When gaseous YCp2Me is calculated with PBE0-D3(BJ), the dipole moment is 1.77 D, the HOMO energy is -6.01 eV, the calculated HOMO-LUMO gap is 4.66 eV, the zero-point energy is 526.5 kJ/mol, the standard entropy at 298 K is 478 J/(mol K) and the harmonic wavenumber of the strongest infrared band is 795 cm-1.